DFT results

With DFT (PBEsol), we obtain for Sn substituting for As (SnAs) in ZrNi5As in P4/mmm, no. 123 (1/4 substitution) a density of states within about 0.4 eV of the Fermi level of 0.417 states/eV per atom. Calculations on a neutral B vacancy in YZrB4 in P6/mmm (24-atom cell, from the pure elements) with DFT (r2SCAN) yield a defect formation energy of 3.48 eV. With DFT (LDA), we obtain for a film with its surfaces parallel to the (101) planes of Ta4FeRh (ca. 8 Å thick, outermost iron exchanged for ruthenium) a density of states within about 0.2 eV of the Fermi level of 1.152 states/eV per atom. With DFT (r2SCAN), we obtain for a neutral vacancy on the N sublattice (VN) (site 4 of 6) in Ga4N3As in Pm, no. 6 (32-atom host supercell, chemical potentials taken from the elemental phases) a defect formation energy of 3.18 eV. Calculations on a neutral H vacancy (site 2 of 2) in BaH4P2O8 in Pccn (60-atom cell) with HLE17 yield a calculated widest gap near the Fermi level of 5.819 eV and a calculated gap between filled and empty levels of 1.324 eV. With DFT (r2SCAN), we obtain for Ca2ScIn3O8 in Cm, no. 8 an energy of mixing from CaSc2O4 and CaIn2O4 in the Cmcm structure of 8.863 meV/atom. Calculations on Mg4AgIn5 in P4/mmm, no. 123 with DFT (r2SCAN) yield a density of states within about 0.4 eV of the Fermi level of 0.356 states/eV per atom. With PET-OMAD-S (machine-learned potential), we obtain for BeSnSb2 in I-42d an energy of formation of 0.03 eV per atom. Calculations on Yb substituting for Sc (YbSc) in LiScAuAl in F-43m, no. 216 (1/8 substitution) with PET-OMat-S (machine-learned potential) yield a substitution energy of 0.14 eV. With HISS, we obtain for the (10-10) surface of CoAl6Ge2 in P-62m (11.5 Å film) (remark: doubtful: it includes the strain energy of another functional's geometry) a surface energy of 0.84 J/m². With DFT (PBEsol), we obtain for Ba6Pt2Au in P-31m, no. 162 a density of states within about 0.2 eV of the Fermi level of 0.633 states/eV per atom, a shear modulus (Hill average) of 6.67 GPa, a Young's modulus (Hill average) of 17.33 GPa, an elastic constant C11 of 34.66 GPa, an elastic constant C12 of 11.08 GPa and an elastic constant C13 of 7.53 GPa. Calculations on Tl2CO3(001) in C2/m, no. 12 (d_slab = 6.4 Å) with DFT (LDA) (remark: doubtful: it includes the strain energy of another functional's geometry) yield a surface energy of 0.19 J/m². Calculations on Ca4FeMnNiC5 in Cm, no. 8 with PBEsol+DMFT yield a largest lasting moment of a d shell in the paramagnet of 2.122 μB and a largest instantaneous moment of a d shell of 2.686 μB. With OFR2, we obtain for GaAlNAs(110) in Pmn2_1, no. 31 (d_slab = 12.6 Å) an ionization potential of 5.39 eV. With r2SCAN-L, we obtain for CdBiSb in P1, no. 1 a density of states within about 0.4 eV of the Fermi level of 0.392 states/eV per atom. Calculations on Rh4Co in I4/m, no. 87 with SevenNet-0 (machine-learned potential) yield a shear modulus (Hill average) of 66.60 GPa, a Young's modulus (Hill average) of 183.4 GPa, an elastic constant C11 of 315.6 GPa, an elastic constant C12 of 201.7 GPa, an elastic constant C13 of 227.1 GPa and an elastic constant C33 of 291.2 GPa. With PBEsol+D3(BJ), we obtain for the (010) surface of SrO2 in Immm (10.9 Å film) (remark: doubtful: it includes the strain energy of another functional's geometry) a surface energy of 1.08 J/m². Calculations on PdCo3SiGe3 in Cm with hybrid DFT (HSE06) yield a density of states within about 0.2 eV of the Fermi level of 0.270 states/eV per atom. Calculations on NbW2Mo3(010) in Cmmm, no. 65 (d_slab = 4.7 Å) with r2SCAN+D3(BJ)-ATM yield a surface energy of 4.45 J/m². Calculations on the (010) surface of LuH2O2Cl in P21/m (6.9 Å film) with hybrid DFT (HSE06) yield a surface energy of 0.44 J/m². Calculations on Mn substituting for Ru (Mn(Ru)) in TiVRuSn in F-43m, no. 216 (1/8 substitution) with DFT (r2SCAN) yield a density of states within about 0.4 eV of the Fermi level of 0.297 states/eV per atom, a spin polarisation near the Fermi level of 40.35 %, a net spin moment of the cell of 23 μB and a largest spin moment on one atom of 2.361 μB. With DFT (LDA), we obtain for V4PdS8 in I-4m2, no. 119 a density of states within about 0.4 eV of the Fermi level of 0.947 states/eV per atom. Calculations on a neutral vacancy on the Cu sublattice (VCu) in Ba2ThCu2Se5 in C2/m, no. 12 (30-atom host supercell, chemical potentials taken from the elemental phases) with r2SCAN+D3(BJ) yield a defect formation energy of 0.68 eV. With TM, we obtain for KAgReBrCl5 in P1, no. 1 (remark: doubtful: it includes the strain energy of another functional's geometry) an energy of formation of -0.91 eV per atom.